{"formula": "ordered AlSb0.5As0.5", "sg": "Pca2_1, orthorhombic", "case": "2:2 superlattice", "xc": "PET-OMat-S (machine-learned potential)", "E_form [eV/atom]": -0.30}
{"formula": "SnZrS3Te", "sg": "P2, monoclinic", "case": "2:2 superlattice", "xc": "AM05", "remark": "doubtful: it includes the strain energy of another functional's geometry", "E_form [eV/atom]": -0.58}
{"formula": "V2CP MAX phase", "sg": "P63/mmc", "xc": "PET-OMAD-S (machine-learned potential)", "E_form [eV/atom]": -0.80}
{"formula": "SnZrSe2S2", "sg": "Cmm2, orthorhombic", "case": "2:2 superlattice", "xc": "DFT-PBE", "remark": "doubtful: it includes the strain energy of another functional's geometry", "E_form [eV/atom]": -0.73}